First-principles data

compound  symmetry  system  theory  remark  result
alpha-quartz SiO₂  P3₂21, #154  interstitial sodium neighboring magnesium at the silicon position, defect charge 0, electron spin 1/2, point symmetry ~C1  PBEsol on HSE06 geometries  -  summed spin population Σρ(Mg) -0.01 electrons; summed spin population Σρ(Na) 0.00 electrons; summed spin population Σρ(O) 1.00 electrons; summed spin population Σρ(Si) 0.01 electrons
baddeleyite (ZrO₂)  -  tantalum at the zirconium position neighboring magnesium at the zirconium position, defect charge 0, electron spin 1/2, point symmetry ~C1  PBEsol on HSE06 geometries  this charge is never the stable one  summed spin population Σρ(Mg) 0.00 electrons; summed spin population Σρ(O) 1.04 electrons; summed spin population Σρ(Ta) 0.00 electrons; summed spin population Σρ(Zr) -0.04 electrons
rock-salt MgO  -  rhodium at the magnesium position, charge 0, spin 1/2, about D4h symmetry  PBEsol on HSE06 geometries  -  summed spin population Σρ(Mg) 0.02 electrons; summed spin population Σρ(O) 0.26 electrons; summed spin population Σρ(Rh) 0.72 electrons
anatase (TiO₂)  -  nitrogen at the oxygen position neighboring magnesium at the titanium position, charge state 0, total spin 1/2, point group approx. Cs  DD-PBE0 on HSE06 geometries  -  summed spin population Σρ(Mg) 0.00 electrons; summed spin population Σρ(N) 0.66 electrons; summed spin population Σρ(O) 0.36 electrons; summed spin population Σρ(Ti) -0.01 electrons